Calculated properties

Zn₄SeS₃ [P4̄3m, no. 215] | GGA-PBE (remark: doubtful: it includes the strain energy of another functional's geometry) | energy of mixing from ZnS and ZnSe in the F-43m structure: 7.573 meV/atom
chromium metal, (111)-oriented film, t ≈ 7 Å, outermost Cr atoms replaced with Mo | HSE | work function: 3.44 eV
InGaMgO4 [R3m], (11-20) surface, 8.4 Å film | GGA-PBEsol | electron affinity: 4.20 eV
Al₂Ni₃Ti [P3̄m1, no. 164], (112̄0) slab, 6.1 Å slab | GGA-PBE | work function: 4.31 eV
LiNaS [F4̄3m, no. 216] | LDA (VWN) | calculated band gap: 2.86 eV
body-centered tetragonal indium, (001) slab, 4.5 Å slab | GGA-PBEsol | density of states within about 0.2 eV of the Fermi level: 0.699 states/eV per atom
TiHf₂C₃ [I4/mmm, no. 139], (110) slab, 9.1 Å slab | rev-vdW-DF2 (remark: doubtful: it includes the strain energy of another functional's geometry) | surface energy: 2.00 J/m²
Hf₃C₂N [Immm, no. 71] | GGA-PBE | volume: 12.3 Å³ per atom
Pt₂Si₃ [P6₃/mmc, no. 194], (0001) slab, 6.1 Å slab | GGA-PBEsol (remark: doubtful: it includes the strain energy of another functional's geometry) | surface energy: 1.35 J/m²
FeRu [P4/mmm] | GGA-PBE | density of states within about 0.4 eV of the Fermi level: 1.470 states/eV per atom | shear modulus (Hill average): 167.6 GPa | Young's modulus (Hill average): 422.0 GPa | Poisson's ratio (Hill average): 0.259 | longitudinal speed of sound in a polycrystal: 6.965 km/s | transverse speed of sound in a polycrystal: 3.972 km/s
monoclinic KO3Cl [P21/m], (010) surface, 11.2 Å film | optB86b-vdW (remark: doubtful: it includes the strain energy of another functional's geometry) | surface energy: 0.33 J/m²
Mg3ZnO4 [R-3m], (11-20) surface, 6.0 Å film | HSEsol | calculated smallest direct gap: 2.964 eV